Simulation summary

SiO₂(101) (α-cristobalite, 4.9 single silanols/nm²), band of the O-H stretch of weakly hydrogen-bonded OH bonded to Si (the higher in wavenumber of 2 such; one mode per cell) at the reacting site before the step O-HfBr3* + NH3 → O-HfBr2(NH2)* + HBr (earlier: HfBr4 binds at O-H and loses Br as HBr), A_cell = 1.6 nm² by GGA-PBEsol (remark: not checked against measurements; rough, from few k-points) -> infrared band strength per cell, summed over the two in-plane axes 440 km/mol